Simulation summary

| Compound | Space group | Case | Theory | Remark | Result |
|---|---|---|---|---|---|
| cubic palladium (Pd) | Fm-3m, cubic | dilute solid solution of iridium | DFT-r2SCAN | it replaces Pd | heat of solution from its element 0.51 eV; heat of solution at saturation 0.51 eV; change of volume -0.8 Å³ per solute atom; solute moment 1.3 μB |
| 211 MAX phase Ti₂AlC | - | dilute O_C center | DFT-r2SCAN | with a chemical potential of -2.12 eV for the replaced atom | heat of solution from its element -5.82 eV |